Formula  Symmetry  Theory  Remark  Electronic thermal conductivity from the Wiedemann–Franz law at room temperature [W/m-K]  Bulk-to-shear modulus ratio  Longitudinal sound velocity vL [km/s]  Sound velocity vT (shear mode) [km/s]  Debye velocity [km/s]  T_Debye [K]  Minimum phonon thermal conductivity [W/m-K]
tetragonal PtMgLaGe2  No. 119  DFT-r2SCAN  metallic, and in good metals electrons carry most of the heat  34  1.75  4.59  2.61  2.91  319  0.74
orthorhombic Sc5AsSe4  No. 71  DFT-r2SCAN  metallic, and in good metals electrons carry most of the heat  20  1.80  5.53  3.12  3.47  378  0.88
Pd2Ga  Pnma  DFT-r2SCAN  metallic, and in good metals electrons carry most of the heat  43  3.47  4.63  2.11  2.38  290  0.83
hexagonal Nb2SiC  No. 194  DFT-r2SCAN  metallic, and in good metals electrons carry most of the heat  39  1.84  7.44  4.17  4.65  575  1.5